Calculations on an O atom (bonded to 4 In; 1.74 Å from the defect) at interstitial H (charge +1; as a hydroxyl; nearest metals In at 2.6 Å, In at 2.6 Å, In at 2.6 Å, In at 2.7 Å and In at 2.8 Å) in amorphous In2O3 with DFT-r2SCAN (remark: not checked against measurements; a learned potential made the glass; without the cell's charged background, about 0.2 eV higher per unit of positive charge; with the core hole its sign may differ) yield an initial-state O 1s binding-energy shift (relative to its element's mean in the defect-free film) of 0.39 eV and an initial-state O 1s binding-energy shift (relative to the same atom without the defect) of 0.42 eV.
With DFT-r2SCAN, we obtain for an O atom (bonded to 3 In and 1 Zn; 2.86 Å from the defect) at an O vacancy with one H 3.5 Å away (charge -1; as H on metal; the missing O was bonded to 2 In and 1 Ga; the metals nearest to the vacant site are In at 1.7 Å, In at 1.8 Å, In at 2.1 Å, In at 3.0 Å and In at 3.6 Å) in amorphous In-Ga-Zn oxide (In:Ga:Zn = 4:1:1) (remark: not checked against measurements; a learned potential made the glass; it may ionize in a larger cell; metals trap two of the electrons, and in HSE06 such forms are almost never as stable as charge +1; without the cell's charged background, about 0.2 eV higher per unit of positive charge; with the core hole its sign may differ) an initial-state O 1s binding-energy shift (relative to its element's mean in the defect-free film) of 0.01 eV and an initial-state O 1s binding-energy shift (relative to the same atom without the defect) of -0.10 eV.
With DFT-r2SCAN, we obtain for an O atom (bonded to 3 Ga; 3.60 Å from the defect) at interstitial H (charge +1; as a hydroxyl; nearest metals Ga at 2.4 Å, Zn at 2.5 Å, Zn at 2.6 Å, Ga at 2.7 Å and Ga at 3.0 Å) in a-Ga-Zn-O (cation ratio Ga:Zn = 2:1) (remark: not checked against measurements; a learned potential made the glass; includes a lasting rearrangement of the glass; without the cell's charged background, about 0.2 eV higher per unit of positive charge; with the core hole its sign may differ) an initial-state O 1s binding-energy shift (relative to its element's mean in the defect-free film) of -0.71 eV and an initial-state O 1s binding-energy shift (relative to the same atom without the defect) of -0.20 eV.
Calculations on an O atom (bonded to 3 In; 3.75 Å from the defect) at interstitial H (charge -1; as H on metal; nearest metals In at 1.8 Å, In at 2.1 Å, In at 2.8 Å, In at 3.1 Å and In at 3.2 Å) in amorphous In-Zn oxide (In:Zn = 5:1) with DFT-r2SCAN (remark: not checked against measurements; a learned potential made the glass; usually not the lowest form at this charge; without the cell's charged background, about 0.2 eV higher per unit of positive charge; with the core hole its sign may differ) yield an initial-state O 1s binding-energy shift (relative to its element's mean in the defect-free film) of 0.09 eV and an initial-state O 1s binding-energy shift (relative to the same atom without the defect) of -0.04 eV.
With DFT-r2SCAN, we obtain for an O atom (bonded to 3 Ga; 3.99 Å from the defect) at an O vacancy holding one H (charge -1; as H on metal; the missing O was bonded to 3 Ga; nearest metals Ga at 1.6 Å, Ga at 1.9 Å, Ga at 2.1 Å, Ga at 3.2 Å and Ga at 3.4 Å) in non-crystalline Ga2O3 (remark: not checked against measurements; a learned potential made the glass; metals trap two of the electrons; without the cell's charged background, about 0.2 eV higher per unit of positive charge; with the core hole its sign may differ) an initial-state O 1s binding-energy shift (relative to its element's mean in the defect-free film) of 0.06 eV and an initial-state O 1s binding-energy shift (relative to the same atom without the defect) of -0.02 eV.
With DFT-r2SCAN, we obtain for an O atom (bonded to 1 Ga and 3 Zn; 2.13 Å from the defect) at interstitial H (charge +1; as a hydroxyl; nearest metals Zn at 2.4 Å, Ga at 2.5 Å, Ga at 2.5 Å, In at 2.7 Å and In at 2.8 Å) in amorphous In-Ga-Zn-O (In:Ga:Zn = 1:4:1) (remark: not checked against measurements; a learned potential made the glass; without the cell's charged background, about 0.2 eV higher per unit of positive charge; with the core hole its sign may differ) an initial-state O 1s binding-energy shift (relative to its element's mean in the defect-free film) of 0.32 eV and an initial-state O 1s binding-energy shift (relative to the same atom without the defect) of 0.24 eV.
With DFT-r2SCAN, we obtain for an O atom (bonded to 3 In and 1 Ga; to 2 In and 1 Ga without the defect; 3.33 Å from the defect) at an O vacancy holding one H (charge -1; as H on metal; the missing O was bonded to 2 In and 1 Ga; nearest metals Ga at 1.5 Å, In at 1.8 Å, In at 2.3 Å, Ga at 3.0 Å and Ga at 3.3 Å) in a-In-Ga-O (cation ratio In:Ga = 1:1) (remark: not checked against measurements; a learned potential made the glass; it may ionize in a larger cell; metals trap two of the electrons, and in HSE06 such forms are almost never as stable as charge +1; without the cell's charged background, about 0.2 eV higher per unit of positive charge; with the core hole its sign may differ) an initial-state O 1s binding-energy shift (relative to its element's mean in the defect-free film) of 0.27 eV and an initial-state O 1s binding-energy shift (relative to the same atom without the defect) of 0.26 eV.
Calculations on an O atom (bonded to 1 Ga and 3 Zn; 2.42 Å from the defect) at interstitial H (charge +1; as a hydroxyl; nearest metals Zn at 2.3 Å, Zn at 2.4 Å, Ga at 2.5 Å, Zn at 2.6 Å and Ga at 2.7 Å) in amorphous In-Ga-Zn-O (In:Ga:Zn = 1:3:6) with DFT-r2SCAN (remark: not checked against measurements; a learned potential made the glass; without the cell's charged background, about 0.2 eV higher per unit of positive charge; with the core hole its sign may differ) yield an initial-state O 1s binding-energy shift (relative to its element's mean in the defect-free film) of -0.26 eV and an initial-state O 1s binding-energy shift (relative to the same atom without the defect) of 0.18 eV.
Calculations on an O atom (bonded to 1 In and 3 Zn; to 1 In and 2 Zn without the defect; 3.84 Å from the defect) at interstitial H (charge +1; as a hydroxyl; nearest metals Zn at 2.4 Å, Zn at 2.4 Å, In at 2.6 Å, Ga at 2.7 Å and In at 2.9 Å) in amorphous In-Ga-Zn-O (In:Ga:Zn = 5:1:6) with DFT-r2SCAN (remark: not checked against measurements; a learned potential made the glass; without the cell's charged background, about 0.2 eV higher per unit of positive charge; with the core hole its sign may differ) yield an initial-state O 1s binding-energy shift (relative to its element's mean in the defect-free film) of 0.39 eV and an initial-state O 1s binding-energy shift (relative to the same atom without the defect) of 0.93 eV.
With DFT-r2SCAN, we obtain for an O atom (bonded to 1 Ga and 2 Zn; 2.85 Å from the defect) at an O vacancy holding one H (charge +1; as H on metal; the missing O was bonded to 1 Ga and 3 Zn; nearest metals Ga at 1.8 Å, Zn at 2.3 Å, Zn at 2.4 Å, Zn at 2.5 Å and Zn at 3.6 Å) in amorphous Ga-Zn oxide (Ga:Zn = 1:2) (remark: not checked against measurements; a learned potential made the glass; without the cell's charged background, about 0.2 eV higher per unit of positive charge; with the core hole its sign may differ) an initial-state O 1s binding-energy shift (relative to its element's mean in the defect-free film) of -0.17 eV and an initial-state O 1s binding-energy shift (relative to the same atom without the defect) of -0.27 eV.
With DFT-r2SCAN, we obtain for an O atom (bonded to 4 In; 3.90 Å from the defect) at an O vacancy holding two H (charge +2; as one H on metal and a hydroxyl; the missing O was bonded to 3 In and 1 Ga; nearest metals In at 2.1 Å, Ga at 2.2 Å, In at 2.2 Å, In at 2.5 Å and In at 3.4 Å) in amorphous In-Ga oxide (In:Ga = 3:1) (remark: not checked against measurements; a learned potential made the glass; without the cell's charged background, about 0.2 eV higher per unit of positive charge; with the core hole its sign may differ) an initial-state O 1s binding-energy shift (relative to its element's mean in the defect-free film) of -0.18 eV and an initial-state O 1s binding-energy shift (relative to the same atom without the defect) of 0.10 eV.
With DFT-r2SCAN, we obtain for an O atom (bonded to 1 In, 1 Ga and 2 Zn; 2.59 Å from the defect) at interstitial H (charge -1; as a hydroxyl; nearest metals Zn at 2.2 Å, In at 2.4 Å, Zn at 2.4 Å, Zn at 2.7 Å and Zn at 3.0 Å) in amorphous In-Ga-Zn-O (In:Ga:Zn = 1:1:2) (remark: not checked against measurements; a learned potential made the glass; it may ionize in a larger cell; metals trap two of the electrons, and in HSE06 such forms are almost never as stable as charge +1; without the cell's charged background, about 0.2 eV higher per unit of positive charge; with the core hole its sign may differ) an initial-state O 1s binding-energy shift (relative to its element's mean in the defect-free film) of -0.10 eV and an initial-state O 1s binding-energy shift (relative to the same atom without the defect) of -0.17 eV.
With DFT-r2SCAN, we obtain for an O atom (bonded to 3 In and 1 Ga; to 2 In and 1 Ga without the defect; 3.49 Å from the defect) at an O vacancy (charge +2; the missing O was bonded to 3 In and 1 Ga; nearest metals Ga at 2.0 Å, In at 2.3 Å, In at 2.4 Å, In at 2.9 Å and In at 3.5 Å) in amorphous In-Ga-Zn-O (In:Ga:Zn = 10:1:1) (remark: not checked against measurements; a learned potential made the glass; includes a lasting rearrangement of the glass; without the cell's charged background, about 0.2 eV higher per unit of positive charge; with the core hole its sign may differ) an initial-state O 1s binding-energy shift (relative to its element's mean in the defect-free film) of 0.48 eV and an initial-state O 1s binding-energy shift (relative to the same atom without the defect) of 0.46 eV.
With DFT-r2SCAN, we obtain for an O atom (bonded to 2 Ga and 1 Zn; 3.33 Å from the defect) at an O vacancy (charge 0; the missing O was bonded to 2 Ga and 1 Zn; nearest metals Ga at 1.5 Å, Zn at 1.8 Å, In at 2.5 Å, Ga at 3.0 Å and Zn at 3.2 Å) in amorphous In-Ga-Zn-O (In:Ga:Zn = 2:3:1) (remark: not checked against measurements; a learned potential made the glass; with the core hole its sign may differ) an initial-state O 1s binding-energy shift (relative to its element's mean in the defect-free film) of 0.24 eV and an initial-state O 1s binding-energy shift (relative to the same atom without the defect) of 0.39 eV.
Calculations on an O atom (bonded to 3 Ga; 3.92 Å from the defect) at interstitial H (charge -1; as H on metal; nearest metals In at 1.7 Å, In at 2.7 Å, In at 2.9 Å, In at 3.3 Å and In at 3.4 Å) in a-In-Ga-O (cation ratio In:Ga = 2:1) with DFT-r2SCAN (remark: not checked against measurements; a learned potential made the glass; usually not the lowest form at this charge; includes a lasting rearrangement of the glass; without the cell's charged background, about 0.2 eV higher per unit of positive charge; with the core hole its sign may differ) yield an initial-state O 1s binding-energy shift (relative to its element's mean in the defect-free film) of 0.16 eV and an initial-state O 1s binding-energy shift (relative to the same atom without the defect) of -0.30 eV.
Calculations on interstitial H (charge -1) in amorphous In-Ga-Zn-O (In:Ga:Zn = 2:1:3) with DFT-r2SCAN (remark: not checked against measurements; a learned potential made the glass; without the cell's charged background, about 0.2 eV higher per unit of positive charge; with the core hole its sign may differ; some sites aren't minima in HSE06; some sites include a lasting rearrangement of the glass; most sites probably have a lower form) yield an initial-state O 1s binding-energy shift (averaged over the O within 4 Å of the defect, relative to the same atoms without it, mean over 28 sites) of -0.09 eV, an initial-state O 1s binding-energy shift (averaged over the O within 4 Å of the defect, relative to the same atoms without it, lowest of 28 sites) of -0.21 eV and an initial-state O 1s binding-energy shift (averaged over the O within 4 Å of the defect, relative to the same atoms without it, highest of 28 sites) of 0.16 eV.
Calculations on an O atom (bonded to 3 In and 1 Ga; to 2 In and 1 Zn without the defect; 3.96 Å from the defect) at an O vacancy (charge +2; the missing O was bonded to 1 In and 2 Ga; nearest metals In at 1.9 Å, Ga at 2.2 Å, Ga at 2.7 Å, Ga at 3.4 Å and Ga at 3.5 Å) in amorphous In-Ga-Zn-O (In:Ga:Zn = 3:2:1) with DFT-r2SCAN (remark: not checked against measurements; a learned potential made the glass; includes a lasting rearrangement of the glass; without the cell's charged background, about 0.2 eV higher per unit of positive charge; with the core hole its sign may differ) yield an initial-state O 1s binding-energy shift (relative to its element's mean in the defect-free film) of -0.22 eV and an initial-state O 1s binding-energy shift (relative to the same atom without the defect) of 0.31 eV.
With DFT-r2SCAN, we obtain for an O atom (bonded to 1 In, 1 Ga and 2 Zn; 2.90 Å from the defect) at an O vacancy holding two H (charge 0; as two H on metals; the missing O was bonded to 1 In and 2 Zn; nearest metals Zn at 2.0 Å, In at 2.0 Å, Zn at 2.3 Å, In at 3.2 Å and Ga at 3.5 Å) in amorphous In-Ga-Zn-O (In:Ga:Zn = 3:1:2) (remark: not checked against measurements; a learned potential made the glass; with the core hole its sign may differ) an initial-state O 1s binding-energy shift (relative to its element's mean in the defect-free film) of 0.57 eV and an initial-state O 1s binding-energy shift (relative to the same atom without the defect) of 0.18 eV.
With DFT-r2SCAN, we obtain for an O atom (bonded to 1 In and 3 Zn; 2.78 Å from the defect) at an O vacancy holding two H (charge 0; as two H on metals; the missing O was bonded to 2 In and 2 Zn; nearest metals Zn at 1.9 Å, In at 2.4 Å, Zn at 2.6 Å, In at 2.8 Å and Zn at 3.0 Å) in a-In-Zn-O (cation ratio In:Zn = 1:2) (remark: not checked against measurements; a learned potential made the glass; with the core hole its sign may differ) an initial-state O 1s binding-energy shift (relative to its element's mean in the defect-free film) of 0.00 eV and an initial-state O 1s binding-energy shift (relative to the same atom without the defect) of 0.02 eV.
Calculations on an O atom (bonded to 3 In and 1 Zn; 3.99 Å from the defect) at an O vacancy holding one H (charge +1; as H on metal; the missing O was bonded to 3 In and 1 Zn; nearest metals In at 1.9 Å, In at 2.3 Å, In at 2.3 Å, Zn at 2.7 Å and In at 3.3 Å) in a-In-Zn-O (cation ratio In:Zn = 2:1) with DFT-r2SCAN (remark: not checked against measurements; a learned potential made the glass; without the cell's charged background, about 0.2 eV higher per unit of positive charge; with the core hole its sign may differ) yield an initial-state O 1s binding-energy shift (relative to its element's mean in the defect-free film) of 0.17 eV and an initial-state O 1s binding-energy shift (relative to the same atom without the defect) of -0.07 eV.
With DFT-r2SCAN, we obtain for an O atom (bonded to 3 Ga; 2.72 Å from the defect) at interstitial H (charge -1; as a hydroxyl; nearest metals Ga at 2.4 Å, Ga at 2.4 Å, Ga at 2.5 Å, Ga at 2.7 Å and In at 2.9 Å) in a-In-Ga-O (cation ratio In:Ga = 1:2) (remark: not checked against measurements; a learned potential made the glass; metals trap two of the electrons, and in HSE06 such forms are almost never as stable as charge +1; includes a lasting rearrangement of the glass; without the cell's charged background, about 0.2 eV higher per unit of positive charge; with the core hole its sign may differ) an initial-state O 1s binding-energy shift (relative to its element's mean in the defect-free film) of 0.88 eV and an initial-state O 1s binding-energy shift (relative to the same atom without the defect) of 0.07 eV.
Calculations on an O atom (bonded to 2 In, 1 Ga and 1 Zn; 3.45 Å from the defect) at an O vacancy (charge +2; the missing O was bonded to 2 In and 1 Ga; nearest metals In at 2.0 Å, Ga at 2.1 Å, Ga at 2.5 Å, In at 2.7 Å and Ga at 3.3 Å) in melt-quenched amorphous InGaZnO4 (quench rate 3 K/ps) with DFT-r2SCAN (remark: not checked against measurements; a learned potential made the glass; without the cell's charged background, about 0.2 eV higher per unit of positive charge; with the core hole its sign may differ) yield an initial-state O 1s binding-energy shift (relative to its element's mean in the defect-free film) of 0.12 eV and an initial-state O 1s binding-energy shift (relative to the same atom without the defect) of 0.26 eV.
With DFT-r2SCAN, we obtain for an O atom (bonded to 4 Zn; to 3 Zn without the defect; 3.91 Å from the defect) at an O vacancy with one H 2.9 Å away (charge -1; as H on metal; the missing O was bonded to 4 Zn; the metals nearest to the vacant site are Zn at 1.1 Å, Zn at 1.6 Å, Zn at 2.2 Å, Zn at 3.2 Å and Zn at 3.3 Å) in amorphous In-Ga-Zn-O (In:Ga:Zn = 1:1:4) (remark: not checked against measurements; a learned potential made the glass; metals trap two of the electrons, and in HSE06 such forms are almost never as stable as charge +1; includes a lasting rearrangement of the glass; without the cell's charged background, about 0.2 eV higher per unit of positive charge; with the core hole its sign may differ) an initial-state O 1s binding-energy shift (relative to its element's mean in the defect-free film) of -0.20 eV and an initial-state O 1s binding-energy shift (relative to the same atom without the defect) of 0.46 eV.
With DFT-r2SCAN, we obtain for an O atom (bonded to 3 Ga; to 4 Ga without the defect; 2.08 Å from the defect) at an O vacancy (charge 0; the missing O was bonded to 3 Ga; nearest metals Ga at 1.7 Å, Ga at 2.2 Å, Ga at 2.2 Å, Ga at 3.4 Å and Ga at 3.5 Å) in a-In-Ga-O (cation ratio In:Ga = 1:5) (remark: not checked against measurements; a learned potential made the glass; includes a lasting rearrangement of the glass; with the core hole its sign may differ) an initial-state O 1s binding-energy shift (relative to its element's mean in the defect-free film) of 0.62 eV and an initial-state O 1s binding-energy shift (relative to the same atom without the defect) of 0.36 eV.
Calculations on an O atom (neighbours Ga at 1.87 Å (which has 4 O), Ga at 1.88 Å (4 O), Ga at 2.03 Å (3 O); 2.61 Å from the defect) at an O vacancy holding one H (charge -1; as H on metal; the missing O was bonded to 2 Ga and 1 Zn; nearest metals Ga at 1.7 Å, Ga at 2.0 Å, Zn at 2.2 Å, Ga at 3.6 Å and Ga at 3.6 Å) in amorphous Ga-Zn oxide (Ga:Zn = 1:1) with DFT-r2SCAN (remark: not checked against measurements; a learned potential made the glass; metals trap two of the electrons; without the cell's charged background, about 0.2 eV higher per unit of positive charge; with the core hole its sign may differ) yield an initial-state O 1s binding-energy shift (relative to its element's mean in the defect-free film) of -0.12 eV and an initial-state O 1s binding-energy shift (relative to the same atom without the defect) of -0.47 eV.
With DFT-r2SCAN, we obtain for an O atom (bonded to 3 In and 1 Zn; 3.03 Å from the defect) at interstitial H (charge -1; as a hydroxyl; nearest metals Zn at 2.6 Å, Zn at 2.7 Å, In at 2.7 Å, Ga at 3.0 Å and Zn at 3.2 Å) in amorphous In-Ga-Zn oxide (In:Ga:Zn = 2:1:2) (remark: not checked against measurements; a learned potential made the glass; it may ionize in a larger cell; metals trap two of the electrons, and in HSE06 such forms are almost never as stable as charge +1; includes a lasting rearrangement of the glass; without the cell's charged background, about 0.2 eV higher per unit of positive charge; with the core hole its sign may differ) an initial-state O 1s binding-energy shift (relative to its element's mean in the defect-free film) of -0.64 eV and an initial-state O 1s binding-energy shift (relative to the same atom without the defect) of -0.10 eV.
Calculations on an O atom (bonded to 2 In and 2 Zn; 2.59 Å from the defect) at interstitial H (charge -1; as a hydroxyl; nearest metals Zn at 2.4 Å, Ga at 2.4 Å, In at 2.7 Å, Zn at 2.8 Å and Zn at 2.8 Å) in amorphous In-Ga-Zn oxide (In:Ga:Zn = 1:3:2) with DFT-r2SCAN (remark: not checked against measurements; a learned potential made the glass; metals trap two of the electrons, and in HSE06 such forms are almost never as stable as charge +1; without the cell's charged background, about 0.2 eV higher per unit of positive charge; with the core hole its sign may differ) yield an initial-state O 1s binding-energy shift (relative to its element's mean in the defect-free film) of -0.09 eV and an initial-state O 1s binding-energy shift (relative to the same atom without the defect) of 0.10 eV.
Calculations on an O atom (bonded to 1 In and 3 Zn; 3.49 Å from the defect) at an O vacancy (charge 0; the missing O was bonded to 2 In and 2 Zn; nearest metals In at 1.4 Å, Zn at 1.7 Å, In at 2.6 Å, Zn at 2.7 Å and Zn at 3.0 Å) in a-In-Zn-O (cation ratio In:Zn = 1:1) with DFT-r2SCAN (remark: not checked against measurements; a learned potential made the glass; it may ionize in a larger cell; with the core hole its sign may differ) yield an initial-state O 1s binding-energy shift (relative to its element's mean in the defect-free film) of 0.09 eV and an initial-state O 1s binding-energy shift (relative to the same atom without the defect) of -0.18 eV.
With DFT-r2SCAN, we obtain for an O atom (bonded to 3 In and 1 Zn; 3.37 Å from the defect) at an O vacancy (charge 0; the missing O was bonded to 1 In and 3 Zn; nearest metals Zn at 1.7 Å, In at 1.8 Å, Zn at 2.1 Å, Zn at 2.2 Å and Zn at 3.2 Å) in a-In-Zn-O (cation ratio In:Zn = 1:5) (remark: not checked against measurements; a learned potential made the glass; includes a lasting rearrangement of the glass; with the core hole its sign may differ) an initial-state O 1s binding-energy shift (relative to its element's mean in the defect-free film) of 0.00 eV and an initial-state O 1s binding-energy shift (relative to the same atom without the defect) of -0.16 eV.
With DFT-r2SCAN, we obtain for an O atom (bonded to 3 Ga; 2.73 Å from the defect) at an O vacancy with one H 3.9 Å away (charge -1; as H on metal; the missing O was bonded to 2 Ga and 2 Zn; the metals nearest to the vacant site are Ga at 1.4 Å, Ga at 1.7 Å, Ga at 2.1 Å, Ga at 3.0 Å and Ga at 3.6 Å) in a-Ga-Zn-O (cation ratio Ga:Zn = 5:1) (remark: not checked against measurements; a learned potential made the glass; metals trap two of the electrons; without the cell's charged background, about 0.2 eV higher per unit of positive charge; with the core hole its sign may differ) an initial-state O 1s binding-energy shift (relative to its element's mean in the defect-free film) of -0.10 eV and an initial-state O 1s binding-energy shift (relative to the same atom without the defect) of 0.10 eV.
With DFT-r2SCAN, we obtain for an O atom (bonded to 1 In and 3 Zn; 2.78 Å from the defect) at an O vacancy (charge 0; the missing O was bonded to 2 In and 1 Zn; nearest metals In at 2.0 Å, In at 2.1 Å, Zn at 2.6 Å, Zn at 2.8 Å and Zn at 3.4 Å) in a-In-Zn-O (cation ratio In:Zn = 1:3) (remark: not checked against measurements; a learned potential made the glass; it may ionize in a larger cell; with the core hole its sign may differ) an initial-state O 1s binding-energy shift (relative to its element's mean in the defect-free film) of 0.30 eV and an initial-state O 1s binding-energy shift (relative to the same atom without the defect) of 0.19 eV.
Calculations on an O atom (bonded to 4 In; 3.21 Å from the defect) at an O vacancy (charge 0; the missing O was bonded to 4 In; nearest metals In at 1.9 Å, In at 2.3 Å, In at 2.6 Å, In at 2.6 Å and In at 2.8 Å) in amorphous In-Ga-Zn-O (In:Ga:Zn = 3:1:1) with DFT-r2SCAN (remark: not checked against measurements; a learned potential made the glass; it may ionize in a larger cell; with the core hole its sign may differ) yield an initial-state O 1s binding-energy shift (relative to its element's mean in the defect-free film) of -0.13 eV and an initial-state O 1s binding-energy shift (relative to the same atom without the defect) of -0.09 eV.